Calculated properties

| Compound | Space group | Theory | Density of states at the Fermi level [states/eV per atom] | Spin polarisation near the Fermi level [%] | Largest spin moment on one atom [μB] |
|---|---|---|---|---|---|
| Lu₂CoTiO₆ | Fm3̄m, cubic | r2SCAN | 0.221 | 88.50 | 0.835 |